First-principles data

Mn<sub>2</sub>CoAl<sub>3</sub> (space group P4/mmm, No. 123) | DFT-PBEsol | near-Fermi-level density of states (DOS, window half-width ≈ 0.4 eV) 0.526 states/eV per atom | spin polarization near the Fermi level -26.29 % | maximum spin magnetic moment on a single atom 2.268 μ_B
YNiGa (space group Pnma, No. 62), neutral yttrium-site vacancy, periodic cell with 24 atoms | DFT-PBEsol | near-Fermi-level density of states (DOS, window half-width ≈ 0.4 eV) 0.649 states/eV per atom
ZrTaNb<sub>4</sub>N<sub>6</sub> (space group P3m1, No. 156), tungsten atom occupying a niobium lattice site (site 4 of 4), 1 out of 16 | r²SCAN+SOC | near-Fermi-level density of states (DOS, window half-width ≈ 0.4 eV) 0.234 states/eV per atom
ordered Hf<sub>0.5</sub>Ti<sub>0.5</sub>CoCuAl (space group P-4m2, No. 115) | DFT-PBEsol | near-Fermi-level density of states (DOS, window half-width ≈ 0.4 eV) 0.709 states/eV per atom
HfZr2Cu (space group P4/mmm), V substituting for Hf, 1 in 8 | rev-vdW-DF2 | near-Fermi-level density of states (DOS, window half-width ≈ 0.4 eV) 0.941 states/eV per atom
ZrCo6Ge6 (space group Immm) | DFT-HSE06 | near-Fermi-level density of states (DOS, window half-width ≈ 0.4 eV) 0.338 states/eV per atom
CaPd<sub>2</sub>In<sub>7</sub> (space group I4/mmm, No. 139), neutral indium-site vacancy (10-fold site), periodic cell with 30 atoms | DFT-PBEsol | near-Fermi-level density of states (DOS, window half-width ≈ 0.4 eV) 0.430 states/eV per atom
TiMoC (space group R3m, No. 160), tantalum atom occupying a molybdenum lattice site (site 2 of 2), 1 out of 8 | DFT-r2SCAN | near-Fermi-level density of states (DOS, window half-width ≈ 0.4 eV) 0.720 states/eV per atom
ordered Sr<sub>2</sub>InAu<sub>3</sub>Sn<sub>1.5</sub>Ge<sub>2.5</sub> (space group Fmm2, No. 42) | DFT-HSE06 | near-Fermi-level density of states (DOS, window half-width ≈ 0.4 eV) 0.235 states/eV per atom | formation energy referenced to the P-4m2 phases of Sr<sub>2</sub>InAu<sub>3</sub>Sn<sub>4</sub> and Sr<sub>2</sub>InAu<sub>3</sub>Ge<sub>4</sub> 3.803 meV atom⁻¹
CrIr<sub>2</sub>Zn (space group P4/mmm, No. 123) | HSE03 | near-Fermi-level density of states (DOS, window half-width ≈ 0.4 eV) 0.531 states/eV per atom
Mg<sub>3</sub>Sc<sub>3</sub>Rh<sub>2</sub> (space group P-62m, No. 189) | DFT-HSE06 | near-Fermi-level density of states (DOS, window half-width ≈ 0.4 eV) 0.524 states/eV per atom
TaSn<sub>3</sub>S<sub>8</sub> (space group C2/m, No. 12) | HSE06+D3(BJ) | near-Fermi-level density of states (DOS, window half-width ≈ 0.4 eV) 0.114 states/eV per atom
NiAu<sub>7</sub> (space group Fm-3m, No. 225), silver atom occupying a gold lattice site (next to 10 Au and 2 Ni), 1 out of 28 | DFT-PBEsol (remark: doubtful) | near-Fermi-level density of states (DOS, window half-width ≈ 0.4 eV) 0.486 states/eV per atom
4Hb-TaS<sub>2</sub>, antimony atom occupying a tantalum lattice site (site 1 of 2), 1 out of 12 | DFT-r2SCAN | near-Fermi-level density of states (DOS, window half-width ≈ 0.4 eV) 0.503 states/eV per atom
Cr3Si-type V<sub>3</sub>Pt, zirconium atom occupying a vanadium lattice site, 1 out of 24 | DFT-r2SCAN | near-Fermi-level density of states (DOS, window half-width ≈ 0.4 eV) 1.128 states/eV per atom
ordered Sn<sub>0.125</sub>Ge<sub>0.75</sub>Si<sub>0.125</sub> (space group Cm, No. 8), neutral germanium-site vacancy (site 5 of 12), periodic cell with 32 atoms | DFT-HSE06 | near-Fermi-level density of states (DOS, window half-width ≈ 0.4 eV) 0.091 states/eV per atom
ordered Ta<sub>0.6</sub>Nb<sub>0.4</sub>C (space group Immm, No. 71), neutral tantalum-site vacancy (site 1 of 2), periodic cell with 50 atoms | HISS | near-Fermi-level density of states (DOS, window half-width ≈ 0.4 eV) 0.231 states/eV per atom
TiMo<sub>5</sub>PtAl (space group Pmm2, No. 25), neutral molybdenum-on-platinum antisite, periodic cell with 32 atoms | DFT-HSE06 | near-Fermi-level density of states (DOS, window half-width ≈ 0.4 eV) 0.692 states/eV per atom
Ti<sub>7</sub>Co<sub>3</sub> (space group P6<sub>3</sub>mc, No. 186), neutral titanium-site vacancy (site 1 of 3), periodic cell with 40 atoms | DFT-r2SCAN | near-Fermi-level density of states (DOS, window half-width ≈ 0.4 eV) 1.129 states/eV per atom
Cr3Si-type Nb<sub>3</sub>Pt, beryllium atom occupying a platinum lattice site, 1 out of 8 | HISS | near-Fermi-level density of states (DOS, window half-width ≈ 0.4 eV) 0.645 states/eV per atom
Ti<sub>3</sub>Re<sub>8</sub>Al (space group P3m1, No. 156) | DFT-HSE06 | near-Fermi-level density of states (DOS, window half-width ≈ 0.4 eV) 0.562 states/eV per atom
Ba<sub>2</sub>DyNbO<sub>6</sub> (space group Fm-3m, No. 225), chlorine atom occupying an oxygen lattice site, 8.33% Cl doping | DFT-r2SCAN (remark: doubtful: the cell isn't fully relaxed) | near-Fermi-level density of states (DOS, window half-width ≈ 0.4 eV) 0.441 states/eV per atom | spin polarization near the Fermi level -61.70 % | total magnetic moment per cell 9.045 μ_B | maximum spin magnetic moment on a single atom 4.713 μ_B
Ni3N (space group P6322) | AM05 | near-Fermi-level density of states (DOS, window half-width ≈ 0.4 eV) 0.720 states/eV per atom
Li4Ba3Bi4 (space group C2/m) | EV93 | near-Fermi-level density of states (DOS, window half-width ≈ 0.4 eV) 0.170 states/eV per atom